| Crystal | Case | Theory | Remark | Result |
|---|---|---|---|---|
| amorphous SiO<sub>2</sub> (4.1 OH per nm²) after chemisorption of cyclopentadienylcobalt dicarbonyl as O-Co(CO)<sub>2</sub>* at O-H* sites with release of CpH | reaction Co(CO)2* + H2 → CoH(CO)2* + H* (with that H on an atom that held the fragment), in-plane cell area 1.45 nm² | rev-vdW-DF2//r²SCAN+rVV10 | not checked against measurements; a higher saddle may lie on the way; a lower path may exist; one patch of a glass that a learned potential made; other bonds change too; the precursor's own reaction is doubtful; the slab has a lower form | activation barrier (from the adsorbed state) 0.76 eV; transition-state energy (relative to the separated reactants) 0.73 eV |
| clean Mo(110) surface | reaction [C5H4N]* + MoO2Cl2 → Cl* + [C5H4N]MoO2Cl* at a full inhibitor layer of pyridine (bound by pyridine → C5H4N* + ½ H2; 4.6 per nm²), in-plane cell area 1.54 nm² | r²SCAN+rVV10 | not checked against measurements; from a constrained structure, not a true saddle; the adsorbed precursor is ionized, so this holds only at about one per cell | activation barrier (from the adsorbed state) 1.32 eV |